gaseous Ge(SH)3, name: tris(sulfanyl)germanium by B2GP-PLYP-D3(BJ)//ωB97X-D3(BJ) (remark: not checked against measurements) => vertical ionization potential 7.93 eV, adiabatic ionization potential 6.96 eV, vertical first electron affinity 1.98 eV, EA_adiab 2.79 eV, anion vertical detachment energy 3.51 eV